HSE06 (relaxed in HSE06) run on interstitial O in amorphous InGaZnO4, at a site where it rests at charge 0 as a peroxide ion, with O bonded to Ga at 1.84 Å, In at 2.18 Å, and O bonded to Zn at 1.98 Å, Zn at 2.02 Å (remark: a learned potential made the glass; not checked against measurements, and a related check on crystals missed; the RPA puts such levels lower in energy; one site in one model) finished: charge-state transition level (2−/0) under the CBM = 1.02 eV